Calculated properties

Compound, Space group, Functional, Calculated smallest direct gap [eV]
Al4SeS3, P3m1, r2SCAN+D3(BJ), 2.729